Computed values

Calculations on conduction-band electrons in MgP$_4$O$_{11}$ (P2$_1$/c) with r²SCAN with spin–orbit coupling yield a thermoelectric power at 900 K and a carrier density of 1e+18 cm⁻³ of -561 μV K⁻¹, a thermoelectric power at 900 K and a carrier density of 1e+19 cm⁻³ of -364 μV K⁻¹ and a thermoelectric power at 900 K and a carrier density of 1e+20 cm⁻³ of -176 μV K⁻¹.
Calculations on positive charge carriers (holes) in Sc$_2$Rh$_5$GaB$_2$ (P4/mbm) with r²SCAN with spin–orbit coupling (remark: The undoped crystal's own electrons and holes change the coefficient by 10 μV/K or more up to 10²¹ per cm³ at 300 K, up to 10²¹ at 600 K and up to 10²¹ at 900 K, and the second set's often at heavier doping and lower temperature too. Those values hang on the overlap, and on giving electrons and holes the same relaxation time. r2SCAN can close a real gap) yield a thermoelectric power at 900 K and a carrier density of 1e+21 cm⁻³ of 39 μV K⁻¹.
Calculations on positive charge carriers (holes) in Sb$_4$SiTe$_7$ (P$\bar{3}$m1) with r²SCAN with spin–orbit coupling (remark: The undoped crystal's own electrons and holes change the coefficient by 10 μV/K or more up to 10¹⁸ per cm³ at 300 K, up to 10¹⁹ at 600 K and up to 10²⁰ at 900 K, and the second set's often at heavier doping and lower temperature too. Those values hang on the gap, and on giving electrons and holes the same relaxation time. r2SCAN usually makes a gap too narrow. HSE06 gives these bands a gap of 0.08 eV) yield a thermoelectric power at 900 K and a carrier density of 1e+19 cm⁻³ of 80 μV K⁻¹.
Calculations on positive charge carriers (holes) in 6H-CdI$_2$ (P$\bar{3}$m1) with HSE06 with spin–orbit coupling yield a thermoelectric power at 900 K and a carrier density of 1e+18 cm⁻³ of 766 μV K⁻¹, a thermoelectric power at 900 K and a carrier density of 1e+19 cm⁻³ of 568 μV K⁻¹, a thermoelectric power at 900 K and a carrier density of 1e+20 cm⁻³ of 372 μV K⁻¹ and a thermoelectric power at 900 K and a carrier density of 1e+21 cm⁻³ of 190 μV K⁻¹.